DFT results

Formula  Symmetry  System  Functional  Surface formation energy [J/m²]
intermetallic Ti2MoIn  P4/mmm  (0 0 1) face  DFT (r2SCAN)  1.60
ordered Sc0.25In0.75N  Cm  (3 1 -3) face  DFT (r2SCAN)  1.55